Calculated properties

PBE predicts that tetragonal gallium(III) phosphate (GaPO$_4$) [#82] has an electron effective mass m* of 0.56 m0.

r2SCAN+D3(BJ) predicts that monoclinic Sb$_4$S$_3$Se$_3$ [#6] has an electron effective mass m* of 0.39 m0.

PBE gives MgCdTe2 [P3m1] (+4.5% shear strain between [1-100] and [0001]) an electron effective mass m* of 0.11 m0.

r2SCAN gives rhombohedral Nb$_2$LiNaO$_6$ [#146] (uniaxially strained by -1.6% along [0001]) an electron effective mass m* of 1.40 m0.

GLLB-SC gives rhombohedral zinc silicon nitride (ZnSiN$_2$) [#160] an electron effective mass m* of 0.26 m0.

LAK gives M'-lutetium orthotantalate (uniaxially strained by +1% along [010]) an electron effective mass m* of 2.15 m0.

PBEsol predicts that trigonal Ge$_2$Sc$_2$Te$_5$ [#164] has an electron effective mass m* of 0.47 m0.

rSCAN predicts that Sr2SnTiO6 [Pmm2] (remark: doubtful) has an electron effective mass m* of 1.08 m0.

PBE gives trigonal AlIn$_2$N$_3$ [#156] (under biaxial strain of -1% in the (0001) plane) (remark: doubtful: the gap is so narrow that the bands may be inverted) an electron effective mass m* of 0.07 m0.

PBE+U gives SrAl2HfO6 [P4/mmm] an electron effective mass m* of 0.56 m0.

r2SCAN predicts that monoclinic AlGa$_2$As$_2$Sb [#8] has an electron effective mass m* of 0.06 m0.

BLYP predicts that rhombohedral Mg$_3$PbS$_4$ [#160] (at 1 gigapascals) has an electron effective mass m* of 0.83 m0.

SCAN gives monoclinic Ga$_4$Te$_2$SeS [#6] an electron effective mass m* of 0.29 m0.

PBE gives orthorhombic PbGeO$_2$ [#36] an electron effective mass m* of 0.35 m0.

BLYP predicts that orthorhombic Ti$_2$PbSrO$_6$ [#38] (remark: doubtful) has an electron effective mass m* of 0.76 m0.

PBEsol gives ScInO3 [R32] an electron effective mass m* of 0.35 m0.